Calculations on an O atom (bonded to 1 Ga and 3 Zn; 3.19 Å from the defect) at an O vacancy (charge 0; the missing O was bonded to 4 Zn; nearest metals Zn at 1.7 Å, Zn at 1.8 Å, Zn at 2.0 Å, Zn at 3.1 Å and Zn at 3.3 Å) in amorphous Ga-Zn-O with Ga:Zn = 1:2 with LAK on r2SCAN geometries (remark: such values missed their lab check; a learned potential made the glass) yield a ¹⁷O quadrupole coupling C_Q (eQV_zz/h) of -2.79 MHz.

With DD-PBE0 on HSE06 geometries, we obtain for a pair made of a magnesium substitutional on silicon and a gallium substitutional on silicon (Mg<sub>Si</sub>–Ga<sub>Si</sub>) in alpha-quartz O<sub>2</sub>Si [P3<sub>2</sub>21] (charge 0, spin 1/2, about C1 symmetry, nucleus: Si with 4 O at 1.56 to 1.66 Å, 4.26 Å from the atom with the most spin) a net spin within the atom's Voronoi cell of 0.000 electrons.

With rev-vdW-DF2, we obtain for SiI2CH3 adsorbed on Si/Ti-terminated Ti5Si3(0001) (remark: the program warned about an electronic state) a q<sub>Bader</sub>(ads) of -0.81 e, a ΔΦ<sub>ads</sub> at an area of 1.44 nm² per adsorbate of -0.15 eV and an ω<sub>max</sub> of the adsorbate (harmonic) of 3043 cm^-1.

With DFT (r2SCAN), we obtain for an iron substitutional on silicon (Fe<sub>Si</sub>) in 4H-CSi (Si_h site, net magnetic moment 3 μB when the charge is +1 and 4 μB when it is 0) (remark: the spin is unsure; a lower electronic state was found; such values missed their lab check) a Franck–Condon relaxation energy in charge state +1 after a vertical transition from charge state 0 of 0.26 eV, a Huang–Rhys factor on the q = +1 potential energy surface, starting from the q = 0 structure of 4.0, an effective mode energy in charge state +1, one-dimensional +1/0 configuration coordinate of 53 meV, a Franck–Condon relaxation energy in charge state 0 after a vertical transition from charge state +1 of 0.30 eV, a Huang–Rhys factor on the q = 0 potential energy surface, starting from the q = +1 structure of 4.4 and an effective mode energy in charge state 0, one-dimensional +1/0 configuration coordinate of 59 meV.

With r2SCAN with semicore states, we obtain for an O atom (bonded to 3 Ga at 1.87 to 2.15 Å) in amorphous Ga-Zn-O with Ga:Zn = 2:1 (quenched sample no. 5, free of defects) (remark: such values missed their lab check; a learned potential made the glass) a ¹⁷O quadrupole coupling C_Q (eQV_zz/h) of 4.34 MHz.

With r2SCAN+rVV10, we obtain for the ligand transfer F* + Al(C2H5)3 → C2H5* + AlF(C2H5)2, which hands C2H5 to a top Li atom (originally bonded to 5 F) on LiF(100) surface (cell area 1.18 nm²) (remark: the saddle covers only part of the step) a ΔZPE of activation from the adsorbed state of -0.04 eV and a ΔZPE‡ (separated reactants → TS) of -0.04 eV.

Calculations on an O atom (bonded to 2 In, 1 Ga and 1 Zn; 3.13 Å from the defect) at an O vacancy holding one H (charge -1; as H on metal; the missing O was bonded to 1 In, 1 Ga and 1 Zn; nearest metals Ga at 1.8 Å, Zn at 2.5 Å, In at 2.6 Å, Zn at 3.0 Å and In at 3.5 Å) in amorphous In-Ga-Zn oxide (In:Ga:Zn = 4:2:3) with LAK on r2SCAN geometries (remark: such values missed their lab check; a learned potential made the glass; it may ionize in a larger cell; metals trap two of the electrons, and in HSE06 such forms are almost never as stable as charge +1) yield a ¹⁷O quadrupole coupling C_Q (eQV_zz/h) of -2.40 MHz.

Calculations on an O vacancy close to the SiO<sub>2</sub>/GaN interface for the two polar orientations of GaN (1.4 Å from the N-face GaN (000-1) interface (interface 2) into the amorphous SiO<sub>2</sub>) with DFT (r2SCAN) (remark: one site in one model; one charge is only metastable; includes a wider rearrangement of the stack; the same calculation in HSE06 missed its lab check) yield a Fermi level position above the GaN VBM where the stable charge state changes between +2 and +1 of 3.08 eV.

Calculations on the gas-phase ligand-exchange reaction BCl(CH<sub>3</sub>)<sub>2</sub> + Al(CH<sub>3</sub>)<sub>3</sub> → B(CH<sub>3</sub>)<sub>3</sub> + Al(CH<sub>3</sub>)<sub>2</sub>Cl with CCSD(T)//ωB97X-D3(BJ) (remark: not checked against measurements) yield a molar reaction enthalpy Δ<sub>r</sub>H at T = 298 K of -76.9 kJ/mol.

With LAK on r2SCAN geometries, we obtain for a Zn atom (bonded to 4 O; 2.87 Å from the defect) at an O vacancy holding one H (charge -1; as H on metal; the missing O was bonded to 2 In and 2 Zn; nearest metals Zn at 1.5 Å, In at 1.7 Å, Zn at 2.1 Å, In at 2.5 Å and In at 3.5 Å) in amorphous In-Ga-Zn-O (In:Ga:Zn = 2:1:3) (remark: such values missed their lab check; a learned potential made the glass; it may ionize in a larger cell; metals trap two of the electrons, and in HSE06 such forms are almost never as stable as charge +1) a ⁶⁷Zn quadrupole coupling constant (C_Q) of -18.7 MHz.

Calculations on Mg in place of one Si atom 5.0 Å below the Si/Ti-terminated TiSi(210) surface (axes b < c < a) with rev-vdW-DF2 (remark: this method missed its lab check on pure metals) yield an energy to replace one silicon atom with magnesium using the elemental solids as reservoirs of 2.65 eV.

Calculations on the reaction Hf(HBr)N* → HfN* + HBr* on Hf/N-terminated HfN(100) with harmonic transition-state theory on RPBE//rev-vdW-DF2 (remark: freeing the products takes more than this barrier; a reactant or product has no intact minimum; further bonds break past the saddle) yield a log10(k<sub>f</sub>/s⁻¹) at 200 °C of 10.2, a log10(k<sub>f</sub>/s⁻¹) at 300 °C of 10.6 and a log10(k<sub>f</sub>/s⁻¹) at 400 °C of 10.9.

With r2SCAN+rVV10, we obtain for an unsupported (101) nanosheet comprising 6 cationic layers of t-ZrO<sub>2</sub> (P42/nmc) (indexed on a 3.6 × 3.6 × 5.2 Å cell, with 2 H2O taken up on each face, doped with 1 Ge for Zr per 45 Å² cell, dopants in the second cation layer) (remark: not checked against measurements) a dopant solution energy (source: rutile GeO<sub>2</sub>, sink: monoclinic ZrO<sub>2</sub>) of 0.104 eV per Ge.

With hybrid DFT (HSE06), we obtain for a platinum interstitial defect (Pt<sub>i</sub>) in anatase O<sub>2</sub>Ti [I4<sub>1</sub>/amd] (minimum-energy geometry along the jump path) (remark: not checked against measurements) a relaxation volume at charge +2, Fermi level at the top of the valence band of 10.6 Å^3 and an Ω<sub>rel</sub> for q = +2 with E<sub>F</sub> at the conduction-band minimum of 10.2 Å^3.

Calculations on the reaction Si-O + NH3 → Si-NH2 + H-O of one molecule with one Si-O bond in TiSi<sub>2</sub>O<sub>6</sub> glass (scission of one typical 1.6 Å bond, first shell of attacked Si: 4 O, of departing O: 1 Si + 2 Ti, O-centered angles involving this bond 100° and 151°) with PBE0-D3(BJ) on r2SCAN+rVV10 geometries (remark: the same calculation in r2SCAN+rVV10 missed its lab check on reaction energies; a learned potential made the glass; other bonds change too; the search is unsure in glasses with a metal; the attacked bond doesn't fully break; includes a lasting rearrangement of the glass) yield a Δ<sub>r</sub>E relative to the infinitely separated molecule and glass, negative if exoergic of 0.63 eV.

With HSE06 on r2SCAN geometries, we obtain for cleavage on the (100) plane of BaSnO3 [Pm-3m] (cubic perovskite structure, cut between atomic planes 2.07 Å apart, with Ba and O outermost on one side and Sn and O on the other) (remark: not checked against measurements; may depend on the slab's thickness) an ideal work of separation to form two surfaces relaxed with (1×1) periodicity of 2.24 J/m^2.

Calculations on a titanium substitutional on niobium (Ti<sub>Nb</sub>) in NNb<sub>2</sub> [P-31m] with optB86b-vdW on r2SCAN geometries (remark: not checked against measurements) yield a solution energy of Ti relative to bulk Ti and bulk Nb of -0.73 eV.

With PBEsol on rescaled r2SCAN geometries, we obtain for cleavage through a sheet of C on Al sites in the (10-10) plane of AlN [P6<sub>3</sub>mc] (hexagonal wurtzite, carbon sheet concentration 1.62 atoms per nm² or 1 for every 4 primitive 2D cells, uncharged cell, split between atomic planes spaced 1.79 Å, each surface exposing both Al and N) (remark: not checked against measurements; may depend on the slab's thickness) a change in relaxed work of separation per C atom (bulk-to-surface segregation energy, negative if embrittling) of -3.65 eV, a relaxed (W<sub>sep</sub> − W<sub>sep</sub>,pure)/W<sub>sep</sub>,pure of -20.1 % and an ideal work of separation to form two relaxed surfaces of 3.75 J/m^2.

With r2SCAN+rVV10, we obtain for In/Y co-substituted wurtzite AlN with cation-site fractions of 12.5% In and 12.5% Y (stress-free, single Al<sub>36</sub>In<sub>6</sub>Y<sub>6</sub>N<sub>48</sub> special quasirandom structure, collective polarization reversal through the hexagonal-BN-like intermediate) (remark: not checked against measurements) a barrier height for polarization switching of 254.6 meV per formula unit, an energy of the switched state relative to the initial state, with the dopant sites unchanged of 1.1 meV per formula unit and a spontaneous polarization P<sub>s</sub> (half the switched charge along c) of 120.9 μC/cm2.

With r2SCAN+rVV10//rev-vdW-DF2, we obtain for AlH2(hfac) adsorbed on Al/Cu-terminated η2-CuAl(001) (axes b < c < a) (hfac: hexafluoroacetylacetonate) (remark: the same calculation in rev-vdW-DF2 missed its lab check) an adsorption energy E<sub>ads</sub> (negative = bound) of -3.68 eV and a formation energy w.r.t. Al(s) + H<sub>2</sub>O(g) + CH<sub>4</sub>(g) + HF(g) + H<sub>2</sub>(g) of 5.90 eV.

With G0W0@ωB97X-D3(BJ)//ωB97X-D3(BJ), we obtain for gaseous WCpH2 (name: (cyclopentadienyl)dihydridotungsten) (remark: not checked against measurements; a ground state's spin is unsure) a BE of occupied level 1 (levels counted from the highest, degeneracies grouped) of 7.3 eV, a BE of occupied level 2 (levels counted from the highest, degeneracies grouped) of 8.0 eV, a BE of occupied level 3 (levels counted from the highest, degeneracies grouped) of 8.5 eV, a BE of occupied level 4 (levels counted from the highest, degeneracies grouped) of 9.2 eV, a BE of occupied level 5 (levels counted from the highest, degeneracies grouped) of 9.4 eV and a BE of occupied level 6 (levels counted from the highest, degeneracies grouped) of 10.2 eV.

Calculations on the aqueous cleavage of the Si-B bond of SiH2(OH)-BH3⁻ (a cluster model of boron-doped silicon) by HF2⁻ with NH4⁺ (explicit solvation by 3 extra waters, 1 molar etchant in preassociated form, direct channel, not via an adduct) with LC-ωPBE-D3(BJ)/SMD//B3LYP-D4 (remark: this method missed its lab check) yield a Gibbs free energy barrier at 25 °C (largest rise from the reactants or any preceding minimum) of 87.5 kJ/mol and a log10(k<sub>Eyring</sub>/s⁻¹) per bond at 25 °C with 1 mol/L pre-associated etchant of -2.5.

With rev-vdW-DF2, we obtain for the reaction PH2* → PH* + H* on Co/Si-terminated CoSi2(110) a length of the breaking P-H bond in the transition state of 1.98 angstrom, an abs(ν<sub>imag</sub>) at the TS, rigid slab of 376 cm^-1, a Bader charge on the adsorbate in the transition state (net) of -0.54 e and a ZPE correction to the forward barrier of -0.10 eV.

Calculations on one impact of a neutral 25 eV Ar atom on bare monoclinic HfO2(-111) (incident at 75° from the normal, on a line that passes 1.67 Å from Hf 0.9 Å below the top and 1.94 Å from O 0.4 Å below the top, slab at 0 K, depths below the host's highest atom, negative above it) with r2SCAN molecular dynamics (remark: the total energy wasn't well conserved; one trajectory, not a mean) yield an instantaneous slab kinetic energy (t = 36.6 fs) of 0.01 eV, an instantaneous slab kinetic energy (t = 42.6 fs) of 0.01 eV, an instantaneous slab kinetic energy (t = 78.1 fs) of 0.23 eV, an instantaneous slab kinetic energy (t = 85.5 fs) of 0.39 eV, an instantaneous slab kinetic energy (t = 103.1 fs) of 0.83 eV and an instantaneous slab kinetic energy (t = 133.8 fs) of 0.82 eV.